transition-state theory on r2SCAN+rVV10 predicts that Mo(CO)6 adsorbed on a full inhibitor layer of HCOOH (bound by HCOOH + NH2* → CHO2* + NH3; 4.3 per nm²) on a-Si3N4 with 4.3 NH2/nm² and 4.3 NH/nm² (supercell area of 1.16 nm²) (remark: not checked against measurements; one patch of a glass that a learned potential made; the slab has a lower form; with estimated vibrations) has a Arrhenius activation energy of molecular desorption (250 °C) of 0.45 eV, a log10 of the prefactor of molecular desorption in s⁻¹ (250 °C) of 16.4, a log10 of the rate constant of molecular desorption in s⁻¹ (150 °C) of 11.0, a log10 of the rate constant of molecular desorption in s⁻¹ (250 °C) of 12.1 and a log10 of the rate constant of molecular desorption in s⁻¹ (350 °C) of 12.8.
transition-state theory on ωB97M-V//r2SCAN+rVV10 gives bis(cyclopentadienyl)dihydridomolybdenum adsorbed on a full inhibitor layer of (dimethylamino)trimethylsilane (bound by SiMe3(NMe2) + H* → SiC3H9* + C2H7N; 2.8 per nm²), less one molecule per cell, on amorphous SiO2 with 4.1 OH per nm² (1.45 nm² cell) (remark: not checked against measurements; one patch of a glass that a learned potential made; the slab has a lower form; with estimated vibrations) a Arrhenius activation energy of molecular desorption (250 °C) of 0.68 eV, a log10 of the rate constant of molecular desorption in s⁻¹ (150 °C) of 8.9, a log10 of the rate constant of molecular desorption in s⁻¹ (250 °C) of 10.5 and a log10 of the rate constant of molecular desorption in s⁻¹ (350 °C) of 11.5.
transition-state theory on r2SCAN+rVV10 predicts that bis(diethylamino)silane adsorbed on a full inhibitor layer of butanethiol (bound by BuSH → C4H9* + S* + ½ H2; 2.7 per nm²) on clean W(110) surface (supercell area of 1.48 nm²) (remark: not checked against measurements; with estimated vibrations) has a Arrhenius activation energy of molecular desorption (250 °C) of 0.80 eV, a log10 of the prefactor of molecular desorption in s⁻¹ (250 °C) of 18.9, a log10 of the rate constant of molecular desorption in s⁻¹ (150 °C) of 9.3, a log10 of the rate constant of molecular desorption in s⁻¹ (250 °C) of 11.2 and a log10 of the rate constant of molecular desorption in s⁻¹ (350 °C) of 12.4.